Computed values

SrRuO3 [Pnma], dilute Bi solute by r2SCAN (remark: it replaces Sr) -> enthalpy of dissolution per solute atom at saturation 0.68 eV, volume change of the host lattice 0.9 Å³ per solute atom
Hf5TaC6 [#12], isolated Al impurity by r2SCAN (remark: it replaces Hf) -> enthalpy of dissolution per solute atom at saturation 1.71 eV, volume change of the host lattice -4.1 Å³ per solute atom
LaNi2Al3 [#63], isolated Zr impurity by r2SCAN (remark: it replaces La) -> enthalpy of dissolution per solute atom at saturation 1.23 eV, volume change of the host lattice -8.7 Å³ per solute atom
Hf5Te4 [#87], isolated Al impurity by r2SCAN (remark: it replaces Te) -> enthalpy of dissolution per solute atom at saturation 1.48 eV, volume change of the host lattice -2.3 Å³ per solute atom
2H-NbSe2 [#194], isolated W impurity by r2SCAN+rVV10 (remark: it replaces Nb) -> enthalpy of dissolution per solute atom at saturation 0.22 eV, volume change of the host lattice -5.4 Å³ per solute atom, impurity magnetic moment -0.1 μ_B
TlEuS2 [#166], isolated Al impurity by r2SCAN+rVV10 (remark: it replaces Eu) -> enthalpy of dissolution per solute atom at saturation 0.85 eV, volume change of the host lattice -20.4 Å³ per solute atom
rock-salt TiN [#225], isolated W impurity by r2SCAN (remark: it replaces Ti) -> enthalpy of dissolution per solute atom at saturation 0.89 eV, volume change of the host lattice 1.1 Å³ per solute atom
rock-salt ErP, isolated Ta impurity by r2SCAN (remark: it replaces Er) -> enthalpy of dissolution per solute atom at saturation 1.01 eV, volume change of the host lattice -18.3 Å³ per solute atom